Computed values

AlInP2 in P-4m2, Rh on the Al site by DD-RSH-CAM → nearest-neighbour Rh–P distance, charge state -1 2.38 Å, rhodium displacement from the lattice site in the -1 charge state 0.00 Å, nearest-neighbour Rh–P distance, charge state -2 2.36 Å, rhodium displacement from the lattice site in the -2 charge state 0.23 Å